{"formula": "SiF4", "sg": "C2/c", "case": "on the lattice of GeF4", "xc": "r²SCAN+D3(BJ)", "average nearest-neighbor distance ⟨d_NN⟩ [angstrom]": 1.561, "average nearest-neighbor distance at the 4-coordinate Si site [angstrom]": 1.561}
{"formula": "tetragonal YGaSnSi", "sg": "#123", "xc": "r²SCAN+D3(BJ)-ATM", "DOS within ~0.2 eV of E_F [states/eV per atom]": 0.361}
{"formula": "trigonal MgDy2S3", "sg": "#164", "xc": "PBEsol+SOC", "computed band-gap energy [eV]": 0.00}
{"formula": "hexagonal HfMnC", "sg": "#189", "xc": "TM", "formation energy from the elements [eV per atom]": -0.48}
{"formula": "tetragonal Fe2NiB", "sg": "#82", "case": "+1.5% uniaxial deformation along [100]", "xc": "PET-OMat-S (machine-learned potential)", "volume per atom [Å³/atom]": 9.6}
{"formula": "Mg8TiSi3S16", "sg": "Pm", "xc": "PBEsol+DMFT", "largest long-lived d-shell local moment in the paramagnetic state [μB]": 0.040, "max. d-shell μ_inst [μB]": 1.429}
{"formula": "1T-PtSe2", "sg": "#164", "case": "strained +3.6% in shear between [1-100] and [11-20]", "xc": "HSE06+D3(BJ)", "DOS within ~0.2 eV of E_F [states/eV per atom]": 0.069}
{"formula": "TaMoTe4", "sg": "Amm2", "xc": "revTPSS", "remark": "doubtful: it includes the strain energy of another functional's geometry", "formation energy from the elements [eV per atom]": -0.31}
{"formula": "Fe7Co", "sg": "I4/mmm", "xc": "LDA", "volume per atom [Å³/atom]": 10.5}
{"formula": "rhombohedral In6GaP2Sb5", "sg": "#160", "case": "pressure: 3 GPa", "xc": "r2SCAN", "volume per atom [Å³/atom]": 30.0}
{"formula": "trigonal CdAl2GeO6", "sg": "#164", "case": "at the lattice parameters of ZnAl2GeO6", "xc": "r²SCAN+D3(BJ)", "average nearest-neighbor distance ⟨d_NN⟩ [angstrom]": 1.838, "average nearest-neighbor distance at the 6-coordinate Cd site [angstrom]": 2.234}
{"formula": "monoclinic Au5Ni4", "sg": "#12", "case": "ferromagnetic", "xc": "LDA", "remark": "doubtful", "magnetization M [μ_B/atom]": 0.11}
{"formula": "tetragonal XeF2", "sg": "#139", "xc": "HSE06+D3", "computed smallest direct gap [eV]": 4.831}
{"formula": "tetragonal Pd2CuGa", "sg": "#123", "xc": "r2SCAN", "frequency of the lowest Γ-point optical mode (negative values denote imaginary frequencies) [cm-1]": 110.6}
{"formula": "LaAgO3", "sg": "Pm-3m", "xc": "r²SCAN+rVV10", "computed band-gap energy [eV]": 0.00}
{"formula": "tetragonal Mg2Pt9Ru", "sg": "#123", "xc": "rev-vdW-DF2", "computed band-gap energy [eV]": 0.00}